Si on Hf's site near the interface of monoclinic HfO2(001) on amorphous SiO2, 1.3 Å from interface 1 on the m-HfO2 side, 7-fold O-coordinated site / HISS (remark: one site in one model; a metastable level in HSE06; the same calculation in HSE06 missed its lab check) / transition level above valence band of monoclinic HfO2 (+1/0): 1.38 eV / transition level above valence band of monoclinic HfO2 (0/-1): 6.14 eV / transition level above valence band of monoclinic HfO2 (-1/-2): 5.58 eV